DFT results

Pb4S3Te (space group Amm2); M06-HF; calculated band gap: 5.47 eV
Ca2SnPbAsP (space group P4mm), ε_biax = +1% in the (001) plane; SCAN+rVV10; density of states within about 0.2 eV of the Fermi level: 0.238 states/eV per atom
InAl4AsPSb3 (space group Cm); GGA-PBEsol; volume: 26.8 Å³ per atom
MoPd8 (space group I4/mmm); optB88-vdW (remark: doubtful: the average over energy may be far from the value at the Fermi level itself, and can even change the other way); density of states within about 0.2 eV of the Fermi level: 0.887 states/eV per atom